DFT results

compound & system & theory & remark & result \\
\hline
substrate-free Hf0.5Zr0.5O2 film 3 cation layers thick, cut parallel to the (101) plane of the tetragonal P42/nmc crystal & indexed on a 3.6 × 3.6 × 5.2 Å cell, Hf and Zr in alternate planes, in-plane lattice relaxed, with areas as cut, bare & r2SCAN+rVV10 & not checked against measurements; the film left that phase as it relaxed, and what it became depends on the search & effective coordination number in cation layer 1 (counted from the surface, mean of both faces) 6.9; effective coordination number in cation layer 2 (counted from the surface, mean of both faces) 7.9 \\
a free-standing (010) film of 6 cation layers cut from monoclinic (P21/c) HfO2 & with 2 H2O taken up on each face per 26 Å² cell & r2SCAN+rVV10 & not checked against measurements & effective coordination number in cation layer 1 (counted from the surface, mean of both faces) 6.9; effective coordination number in cation layer 2 (counted from the surface, mean of both faces) 6.8; effective coordination number in cation layer 3 (counted from the surface, mean of both faces) 6.8 \\